When AgB₃O₅ (Pna2₁) is calculated with HSE06, the calculated direct gap E_g^dir is 4.46 eV, the calculated electronic band gap E_g with SOC included is 4.42 eV, the density ρ is 3.93 g/cc and the decomposition energy (negative if stable) is 0 meV atom⁻¹. We ran r²SCAN+rVV10 on FeTh8Ru7Te8 (F-43m) and found that its density ρ is 10.35 g/cc, its decomposition energy (negative if stable) is 163 meV atom⁻¹ and its E_coh per atom is 5.88 eV per atom. We ran r²SCAN+D4 on HAs₃O₈ (P1) and found that its mean atomic volume is 12.3 Å³/atom. We ran r2SCAN on a (101)-oriented AcSn₃ surface (I4/mmm) and found that its surface energy is 0.56 J m⁻². We ran r2SCAN on NiIrP6 (C2/m) and found that its E_f is -0.50 eV per atom. When antifluorite potassium sulfide is calculated with an optimally tuned hybrid (PBE-based), the calculated optimally tuned hybrid-functional separation between the lowest direct gap and the fundamental gap is 0.20 eV, the tuned amount of Fock exchange in the short range is 41.8 % and the second central moment of the Wannier function used in the tuning procedure is 2.27 Å². We ran r²SCAN+rVV10 on a (0001)-oriented CsNdTe₂ surface (P6₃/mmc) (remark: about 2.3 eV more on a face of like energy; 4f levels left out) and found that its semilocal ionization energy is 1.90 eV and its semilocal EA is 0.40 eV. When CeTeBr (Pnma) is calculated with r²SCAN+rVV10, the mean atomic volume is 34.9 Å³/atom.